{"compound": "gas-phase reaction BiPhCl2 → BiCl2 + Ph", "method": "a collision-limit estimate on CCSD(T)//PBE0-D3(BJ)", "remark": "not checked against measurements", "log10 of an upper bound on the high-pressure rate constant in s⁻¹ at 200 °C": -8.6, "log10 of an upper bound on the high-pressure rate constant in s⁻¹ at 300 °C": -3.8, "log10 of an upper bound on the high-pressure rate constant in s⁻¹ at 400 °C": -0.4}